Calculated properties

HSE06 run on B1 magnesium monoxide, Pd_Mg center, charge 0, spin 1, about Oh symmetry, nucleus: Mg with 6 O at 2.10 to 2.11 Å, 2.98 Å from the atom with the most spin, mean of 12 alike (remark: the isotropic part lacks core polarization) finished: ²⁵Mg Fermi contact term a_iso = 0.36 MHz, anisotropic ²⁵Mg hyperfine coupling constant b (A∥ = a + 2b) = -0.12 MHz
DD-PBE0 on HSE06 geometries run on 4H-carborundum, Mg_Si-P_C complex, 4H polytype, charge +1, spin 1, on the quasi-cubic site of C and the quasi-cubic site of Si, about Cs symmetry, nucleus: Mg with 4 C at 2.02 to 2.44 Å and 1 P at 2.36 Å, part of the defect, 2.11 Å from the atom with the most spin (remark: the isotropic part lacks core polarization) finished: ²⁵Mg Fermi contact term a_iso = -2.07 MHz, anisotropic ²⁵Mg hyperfine coupling constant b (A∥ = a + 2b) = -1.34 MHz
r²SCAN on HSE06 geometries run on monoclinic HfO2 (space group P21/c), Mg on Hf's site next to Ti on Hf's site, charge -1, spin 1/2, about C1 symmetry, nucleus: Mg with 6 O at 2.09 to 2.28 Å, part of the defect, 2.16 Å from the atom with the most spin (remark: this charge is never the stable one; the isotropic part lacks core polarization) finished: ²⁵Mg Fermi contact term a_iso = 2.20 MHz, anisotropic ²⁵Mg hyperfine coupling constant b (A∥ = a + 2b) = -0.20 MHz
HSE06 run on quartz (silicon(IV) oxide) (space group P3221), Mg_Si-Li_i complex, charge +1, spin 1, about C2 symmetry, nucleus: Mg with 4 O at 1.87 to 1.96 Å and 1 Li at 2.58 Å, part of the defect, 1.96 Å from the atom with the most spin (remark: the ground state is unsure; the isotropic part lacks core polarization) finished: ²⁵Mg Fermi contact term a_iso = 3.41 MHz, anisotropic ²⁵Mg hyperfine coupling constant b (A∥ = a + 2b) = -0.13 MHz
PBEsol on HSE06 geometries run on anatase titanium(IV) oxide (space group I41/amd), Mg_Ti-H_i complex, charge 0, spin 1/2, about Cs symmetry, nucleus: Mg with 6 O at 2.04 to 2.18 Å, part of the defect, 2.18 Å from the atom with the most spin (remark: this charge is never the stable one; the isotropic part lacks core polarization) finished: ²⁵Mg Fermi contact term a_iso = 1.47 MHz, anisotropic ²⁵Mg hyperfine coupling constant b (A∥ = a + 2b) = -0.22 MHz
PBEsol on HSE06 geometries run on monoclinic ZrO2 (space group P21/c), Mg on Zr's site next to a vacancy of O, charge -1, spin 1/2, on the O site with 3 Zr at a mean 2.09 Å, about C1 symmetry, nucleus: Mg with 6 O at 2.04 to 2.36 Å, part of the defect, 4.22 Å from the atom with the most spin (remark: the isotropic part lacks core polarization) finished: ²⁵Mg Fermi contact term a_iso = -3.91 MHz, anisotropic ²⁵Mg hyperfine coupling constant b (A∥ = a + 2b) = -0.37 MHz
PBEsol on HSE06 geometries run on theta-aluminum(III) oxide, Mg_Al-N_O complex, charge +1, spin 1/2, on the O site with 3 Al at a mean 1.83 Å and the Al site with 6 O at a mean 1.93 Å, about C1 symmetry, nucleus: Mg with 5 O at 1.94 to 2.08 Å, part of the defect, 2.75 Å from the atom with the most spin (remark: the isotropic part lacks core polarization) finished: ²⁵Mg Fermi contact term a_iso = -0.18 MHz, anisotropic ²⁵Mg hyperfine coupling constant b (A∥ = a + 2b) = -0.32 MHz
DD-PBE0 on HSE06 geometries run on ordered Hf0.5Zr0.5O2 (space group Pc), Mg_Hf-Ta_Hf complex, polar orthorhombic phase, Hf and Zr in alternate (001) planes, charge -2, spin 1/2, about C1 symmetry, nucleus: Mg with 6 O at 2.07 to 2.30 Å, part of the defect, 3.59 Å from the atom with the most spin (remark: the isotropic part lacks core polarization) finished: ²⁵Mg Fermi contact term a_iso = 0.01 MHz, anisotropic ²⁵Mg hyperfine coupling constant b (A∥ = a + 2b) = -0.09 MHz
HSE06 run on beta-trisilicon tetranitride (space group P63/m), Al_Si-Mg_Si complex, charge 0, spin 1/2, about C1 symmetry, nucleus: Mg with 4 N at 1.91 to 2.05 Å, part of the defect, 2.05 Å from the atom with the most spin (remark: the isotropic part lacks core polarization) finished: ²⁵Mg Fermi contact term a_iso = 2.79 MHz, anisotropic ²⁵Mg hyperfine coupling constant b (A∥ = a + 2b) = -0.23 MHz